At the DFT (r2SCAN) level, Ge3InNi4Y2 (P-4m2) shows a V_zz at the Y nucleus of 3.17 ×10²¹ V/m², an EFG asymmetry parameter η at the Y site of 0.64, a V_zz at the In nucleus of -10.7 ×10²¹ V/m², an EFG asymmetry parameter η at the In site of 0.00, an In NQCC (absolute value) of 200 MHz and a highest-frequency In NQR line of 33.4 MHz.
According to DFT (r2SCAN), Fe12Mn17 (I-43m) has a V_zz at the Fe nucleus of -2.57 ×10²¹ V/m² and an EFG asymmetry parameter η at the Fe site of 0.56.